r2SCAN+rVV10 shifted to the HSE06 gap run on C₁₉H₁₉NO (space group Cc, monoclinic) finished: direct-transition absorption onset at α = 1 × 10⁴ cm⁻¹ = 4.45 eV, calculated offset of the absorption onset above the band gap = 0.02 eV, direct-transition absorption onset at α = 10 × 10⁴ cm⁻¹ = 5.11 eV, direct absorption coefficient at 589 nm = 0.00 per μm, theoretical maximum power conversion efficiency of a 0.5 μm thick solar cell from direct absorption = 0.0 %
r2SCAN shifted to the HSE06 gap run on K₂AuPO₄ (space group P2₁/m, monoclinic) finished: direct-transition absorption onset at α = 1 × 10⁴ cm⁻¹ = 3.93 eV, calculated offset of the absorption onset above the band gap = 0.72 eV, direct-transition absorption onset at α = 10 × 10⁴ cm⁻¹ = 3.98 eV, direct absorption coefficient at 589 nm = 0.00 per μm, theoretical maximum power conversion efficiency of a 0.5 μm thick solar cell from direct absorption = 0.1 %
r2SCAN shifted to the HSE06 gap run on ZnSO₄ (space group Cmcm, orthorhombic) finished: direct-transition absorption onset at α = 1 × 10⁴ cm⁻¹ = 7.48 eV, calculated offset of the absorption onset above the band gap = 1.59 eV, direct-transition absorption onset at α = 10 × 10⁴ cm⁻¹ = 8.07 eV, direct absorption coefficient at 589 nm = 0.00 per μm, theoretical maximum power conversion efficiency of a 0.5 μm thick solar cell from direct absorption = 0.0 %
r2SCAN shifted to the HSE06 gap run on Ba3SmRhO6 (space group R-3c) (remark: 4f levels left out) finished: direct-transition absorption onset at α = 1 × 10⁴ cm⁻¹ = 3.79 eV, calculated offset of the absorption onset above the band gap = 0.09 eV, direct-transition absorption onset at α = 10 × 10⁴ cm⁻¹ = 3.99 eV, direct absorption coefficient at 589 nm = 0.00 per μm, theoretical maximum power conversion efficiency of a 0.5 μm thick solar cell from direct absorption = 0.3 %
r2SCAN shifted to the HSE06 gap run on Ba2MgB2S6 (space group C2/m) finished: direct-transition absorption onset at α = 1 × 10⁴ cm⁻¹ = 3.56 eV, calculated offset of the absorption onset above the band gap = 0.83 eV, direct-transition absorption onset at α = 10 × 10⁴ cm⁻¹ = 4.02 eV, direct absorption coefficient at 589 nm = 0.00 per μm, theoretical maximum power conversion efficiency of a 0.5 μm thick solar cell from direct absorption = 1.8 %
r2SCAN+rVV10 shifted to the HSE06 gap run on Cs2PoBr2Cl4 (space group I4/mmm) finished: direct-transition absorption onset at α = 1 × 10⁴ cm⁻¹ = 3.90 eV, calculated offset of the absorption onset above the band gap = 0.40 eV, direct-transition absorption onset at α = 10 × 10⁴ cm⁻¹ = 3.96 eV, direct absorption coefficient at 589 nm = 0.00 per μm, theoretical maximum power conversion efficiency of a 0.5 μm thick solar cell from direct absorption = 0.1 %
r2SCAN shifted to the HSE06 gap run on Th(SO4)(OH)2 (space group Pnma) finished: direct-transition absorption onset at α = 1 × 10⁴ cm⁻¹ = 7.44 eV, calculated offset of the absorption onset above the band gap = 0.09 eV, direct-transition absorption onset at α = 10 × 10⁴ cm⁻¹ = 7.56 eV, direct absorption coefficient at 589 nm = 0.00 per μm, theoretical maximum power conversion efficiency of a 0.5 μm thick solar cell from direct absorption = 0.0 %
r2SCAN shifted to the HSE06 gap + SOC run on AgGaI₄ (space group I4̄, tetragonal) finished: direct-transition absorption onset at α = 1 × 10⁴ cm⁻¹ = 3.07 eV, calculated offset of the absorption onset above the band gap = 0.03 eV, direct-transition absorption onset at α = 10 × 10⁴ cm⁻¹ = 3.40 eV, direct absorption coefficient at 589 nm = 0.00 per μm, theoretical maximum power conversion efficiency of a 0.5 μm thick solar cell from direct absorption = 3.7 %
r2SCAN shifted to the HSE06 gap run on KN₅ (space group Pnma, orthorhombic) finished: direct-transition absorption onset at α = 1 × 10⁴ cm⁻¹ = 7.53 eV, calculated offset of the absorption onset above the band gap = 0.03 eV, direct-transition absorption onset at α = 10 × 10⁴ cm⁻¹ = 7.73 eV, direct absorption coefficient at 589 nm = 0.00 per μm, theoretical maximum power conversion efficiency of a 0.5 μm thick solar cell from direct absorption = 0.0 %
r2SCAN+rVV10 shifted to the HSE06 gap run on C₂₈H₂₆N₄NiS₄ (space group P1̄, triclinic) finished: direct-transition absorption onset at α = 1 × 10⁴ cm⁻¹ = 3.66 eV, calculated offset of the absorption onset above the band gap = 0.18 eV, direct-transition absorption onset at α = 10 × 10⁴ cm⁻¹ = 4.05 eV, direct absorption coefficient at 589 nm = 0.00 per μm, theoretical maximum power conversion efficiency of a 0.5 μm thick solar cell from direct absorption = 0.9 %
r2SCAN shifted to the HSE06 gap run on Li₂O₂ (space group P6̄2m, hexagonal) finished: direct-transition absorption onset at α = 1 × 10⁴ cm⁻¹ = 5.27 eV, calculated offset of the absorption onset above the band gap = 1.05 eV, direct-transition absorption onset at α = 10 × 10⁴ cm⁻¹ = 8.79 eV, direct absorption coefficient at 589 nm = 0.00 per μm, theoretical maximum power conversion efficiency of a 0.5 μm thick solar cell from direct absorption = 0.0 %
r2SCAN shifted to the HSE06 gap run on ordered Mg₀.₅Hg₀.₅O (space group C2/c, monoclinic) finished: direct-transition absorption onset at α = 1 × 10⁴ cm⁻¹ = 3.83 eV, calculated offset of the absorption onset above the band gap = 0.52 eV, direct-transition absorption onset at α = 10 × 10⁴ cm⁻¹ = 4.37 eV, direct absorption coefficient at 589 nm = 0.00 per μm, theoretical maximum power conversion efficiency of a 0.5 μm thick solar cell from direct absorption = 0.2 %
r2SCAN+rVV10 shifted to the HSE06 gap run on C₁₈H₁₈GeSn (space group P1̄, triclinic) finished: direct-transition absorption onset at α = 1 × 10⁴ cm⁻¹ = 4.99 eV, calculated offset of the absorption onset above the band gap = 0.04 eV, direct-transition absorption onset at α = 10 × 10⁴ cm⁻¹ = 5.15 eV, direct absorption coefficient at 589 nm = 0.00 per μm, theoretical maximum power conversion efficiency of a 0.5 μm thick solar cell from direct absorption = 0.0 %
r2SCAN+rVV10 shifted to the HSE06 gap run on C₃₈H₃₂O₄Si₄ (space group P1̄, triclinic) finished: direct-transition absorption onset at α = 1 × 10⁴ cm⁻¹ = 3.71 eV, calculated offset of the absorption onset above the band gap = 0.18 eV, direct-transition absorption onset at α = 10 × 10⁴ cm⁻¹ = 3.75 eV, direct absorption coefficient at 589 nm = 0.00 per μm, theoretical maximum power conversion efficiency of a 0.5 μm thick solar cell from direct absorption = 0.5 %
r2SCAN shifted to the HSE06 gap run on NaBi(SeO4)2 (space group C2/m) finished: direct-transition absorption onset at α = 1 × 10⁴ cm⁻¹ = 4.95 eV, calculated offset of the absorption onset above the band gap = 0.32 eV, direct-transition absorption onset at α = 10 × 10⁴ cm⁻¹ = 5.24 eV, direct absorption coefficient at 589 nm = 0.00 per μm, theoretical maximum power conversion efficiency of a 0.5 μm thick solar cell from direct absorption = 0.0 %
r2SCAN shifted to the HSE06 gap run on NaTl₃Zn₂F₈ (space group P3̄m1, trigonal) finished: direct-transition absorption onset at α = 1 × 10⁴ cm⁻¹ = 5.14 eV, calculated offset of the absorption onset above the band gap = 0.07 eV, direct-transition absorption onset at α = 10 × 10⁴ cm⁻¹ = 5.27 eV, direct absorption coefficient at 589 nm = 0.00 per μm, theoretical maximum power conversion efficiency of a 0.5 μm thick solar cell from direct absorption = 0.0 %
r2SCAN+rVV10 shifted to the HSE06 gap run on KPb₂NpCl₈ (space group P2/m, monoclinic) finished: direct-transition absorption onset at α = 1 × 10⁴ cm⁻¹ = 3.24 eV, calculated offset of the absorption onset above the band gap = 0.20 eV, direct-transition absorption onset at α = 10 × 10⁴ cm⁻¹ = 4.30 eV, direct absorption coefficient at 589 nm = 0.00 per μm, theoretical maximum power conversion efficiency of a 0.5 μm thick solar cell from direct absorption = 2.5 %
r2SCAN shifted to the HSE06 gap + SOC run on SrPaO₂N (space group I4/mcm, tetragonal) finished: direct-transition absorption onset at α = 1 × 10⁴ cm⁻¹ = 4.41 eV, calculated offset of the absorption onset above the band gap = 1.18 eV, direct-transition absorption onset at α = 10 × 10⁴ cm⁻¹ = 5.09 eV, direct absorption coefficient at 589 nm = 0.00 per μm, theoretical maximum power conversion efficiency of a 0.5 μm thick solar cell from direct absorption = 0.2 %
r2SCAN shifted to the HSE06 gap + SOC run on BiAlO₃ (space group R3m, rhombohedral) finished: direct-transition absorption onset at α = 1 × 10⁴ cm⁻¹ = 3.78 eV, calculated offset of the absorption onset above the band gap = 0.09 eV, direct-transition absorption onset at α = 10 × 10⁴ cm⁻¹ = 4.11 eV, direct absorption coefficient at 589 nm = 0.00 per μm, theoretical maximum power conversion efficiency of a 0.5 μm thick solar cell from direct absorption = 0.3 %
r2SCAN shifted to the HSE06 gap run on K3NaTe2O8 (space group P-3m1) finished: direct-transition absorption onset at α = 1 × 10⁴ cm⁻¹ = 4.89 eV, calculated offset of the absorption onset above the band gap = 0.38 eV, direct-transition absorption onset at α = 10 × 10⁴ cm⁻¹ = 5.26 eV, direct absorption coefficient at 589 nm = 0.00 per μm, theoretical maximum power conversion efficiency of a 0.5 μm thick solar cell from direct absorption = 0.0 %
r2SCAN+U shifted to the HSE06 gap run on BaMnO₂Cl (space group Cmcm, orthorhombic) finished: direct-transition absorption onset at α = 1 × 10⁴ cm⁻¹ = 5.02 eV, calculated offset of the absorption onset above the band gap = 0.25 eV, direct-transition absorption onset at α = 10 × 10⁴ cm⁻¹ = 5.64 eV, direct absorption coefficient at 589 nm = 0.00 per μm, theoretical maximum power conversion efficiency of a 0.5 μm thick solar cell from direct absorption = 0.0 %
r2SCAN shifted to the HSE06 gap + SOC run on FrLiSnF₆ (space group P312, trigonal) finished: direct-transition absorption onset at α = 1 × 10⁴ cm⁻¹ = 7.24 eV, calculated offset of the absorption onset above the band gap = 0.14 eV, direct-transition absorption onset at α = 10 × 10⁴ cm⁻¹ = 8.16 eV, direct absorption coefficient at 589 nm = 0.00 per μm, theoretical maximum power conversion efficiency of a 0.5 μm thick solar cell from direct absorption = 0.0 %
r2SCAN shifted to the HSE06 gap run on batisite (Na₂BaTi₂Si₄O₁₄) (space group Ima2, orthorhombic) finished: direct-transition absorption onset at α = 1 × 10⁴ cm⁻¹ = 5.47 eV, calculated offset of the absorption onset above the band gap = 0.14 eV, direct-transition absorption onset at α = 10 × 10⁴ cm⁻¹ = 5.90 eV, direct absorption coefficient at 589 nm = 0.00 per μm, theoretical maximum power conversion efficiency of a 0.5 μm thick solar cell from direct absorption = 0.0 %
r2SCAN shifted to the HSE06 gap run on BaY₂F₈ (space group I4̄2m, tetragonal) finished: direct-transition absorption onset at α = 1 × 10⁴ cm⁻¹ = 9.31 eV, calculated offset of the absorption onset above the band gap = 0.14 eV, direct-transition absorption onset at α = 10 × 10⁴ cm⁻¹ = 10.19 eV, direct absorption coefficient at 589 nm = 0.00 per μm, theoretical maximum power conversion efficiency of a 0.5 μm thick solar cell from direct absorption = 0.0 %
r2SCAN+U+rVV10 shifted to the HSE06 gap run on Cs₃HgMn₂Cl₉ (space group R3̄m, rhombohedral) finished: direct-transition absorption onset at α = 1 × 10⁴ cm⁻¹ = 4.33 eV, calculated offset of the absorption onset above the band gap = 0.53 eV, direct-transition absorption onset at α = 10 × 10⁴ cm⁻¹ = 5.25 eV, direct absorption coefficient at 589 nm = 0.00 per μm, theoretical maximum power conversion efficiency of a 0.5 μm thick solar cell from direct absorption = 0.0 %
r2SCAN+rVV10 shifted to the HSE06 gap run on CsKZrS₃ (space group C2/c, monoclinic) finished: direct-transition absorption onset at α = 1 × 10⁴ cm⁻¹ = 3.12 eV, calculated offset of the absorption onset above the band gap = 0.12 eV, direct-transition absorption onset at α = 10 × 10⁴ cm⁻¹ = 3.44 eV, direct absorption coefficient at 589 nm = 0.00 per μm, theoretical maximum power conversion efficiency of a 0.5 μm thick solar cell from direct absorption = 3.1 %
r2SCAN+rVV10 shifted to the HSE06 gap run on PaBrCl₄ (space group Pnnm, orthorhombic) finished: direct-transition absorption onset at α = 1 × 10⁴ cm⁻¹ = 3.96 eV, calculated offset of the absorption onset above the band gap = 0.05 eV, direct-transition absorption onset at α = 10 × 10⁴ cm⁻¹ = 4.05 eV, direct absorption coefficient at 589 nm = 0.00 per μm, theoretical maximum power conversion efficiency of a 0.5 μm thick solar cell from direct absorption = 0.0 %
r2SCAN+rVV10 shifted to the HSE06 gap run on CsPtHCl₆ (space group P1, triclinic) finished: direct-transition absorption onset at α = 1 × 10⁴ cm⁻¹ = 3.04 eV, calculated offset of the absorption onset above the band gap = 0.22 eV, direct-transition absorption onset at α = 10 × 10⁴ cm⁻¹ = 3.39 eV, direct absorption coefficient at 589 nm = 0.00 per μm, theoretical maximum power conversion efficiency of a 0.5 μm thick solar cell from direct absorption = 4.1 %
r2SCAN shifted to the HSE06 gap run on Rb₂NiNp₃O₁₂ (space group R3̄m, rhombohedral) finished: direct-transition absorption onset at α = 1 × 10⁴ cm⁻¹ = 2.77 eV, calculated offset of the absorption onset above the band gap = 0.02 eV, direct-transition absorption onset at α = 10 × 10⁴ cm⁻¹ = 4.05 eV, direct absorption coefficient at 589 nm = 0.00 per μm, theoretical maximum power conversion efficiency of a 0.5 μm thick solar cell from direct absorption = 3.4 %
r2SCAN+U+rVV10 shifted to the HSE06 gap run on Rb₂NaTiCl₆ (space group C2/m, monoclinic) finished: direct-transition absorption onset at α = 1 × 10⁴ cm⁻¹ = 3.53 eV, calculated offset of the absorption onset above the band gap = 0.73 eV, direct-transition absorption onset at α = 10 × 10⁴ cm⁻¹ = 4.77 eV, direct absorption coefficient at 589 nm = 0.00 per μm, theoretical maximum power conversion efficiency of a 0.5 μm thick solar cell from direct absorption = 0.4 %
r2SCAN shifted to the HSE06 gap + SOC run on PbHfF₆ (space group Cmme, orthorhombic) finished: direct-transition absorption onset at α = 1 × 10⁴ cm⁻¹ = 6.23 eV, calculated offset of the absorption onset above the band gap = 0.18 eV, direct-transition absorption onset at α = 10 × 10⁴ cm⁻¹ = 6.42 eV, direct absorption coefficient at 589 nm = 0.00 per μm, theoretical maximum power conversion efficiency of a 0.5 μm thick solar cell from direct absorption = 0.0 %
r2SCAN+rVV10 shifted to the HSE06 gap run on Rb₂HfBrCl₅ (space group I4mm, tetragonal) finished: direct-transition absorption onset at α = 1 × 10⁴ cm⁻¹ = 4.91 eV, calculated offset of the absorption onset above the band gap = 0.01 eV, direct-transition absorption onset at α = 10 × 10⁴ cm⁻¹ = 5.27 eV, direct absorption coefficient at 589 nm = 0.00 per μm, theoretical maximum power conversion efficiency of a 0.5 μm thick solar cell from direct absorption = 0.0 %